DFT results

Formula & Symmetry & Case & Functional & Result \\
\hline
ordered Ta$_{0.5}$Nb$_{0.5}$ & P2$_{1}$/m & - & PBEsol & density of states within about 0.2 eV of the Fermi energy 1.374 states/eV per atom; average electron speed at the Fermi level 4.220 10⁵ m/s; polycrystalline shear modulus in the Voigt-Reuss-Hill approximation 54.37 GPa; Hill Young's modulus E$_{H}$ 149.3 GPa; polarization-averaged intraband plasma energy 7.908 eV; (ρλ)_avg over directions 4.700 10⁻¹⁶ Ω m² \\
NiAs-type ScTe & - & +2% uniaxial strain along [1-100], other dimensions held & v2-sregTM & density of states within about 0.2 eV of the Fermi energy 0.847 states/eV per atom \\